L12 CuPt3 in Pm-3m, +2.4% shear strain between [110] and [001]
functional: LDA
calculated band gap: 0.00 eV

Y2Sc4AlN7 in Imm2, +3% uniaxial strain along [100], other dimensions held
functional: GGA-PBE
strain energy: 12.07 meV/atom
applied uniaxial stress (σ > 0 for tension): 10.50 GPa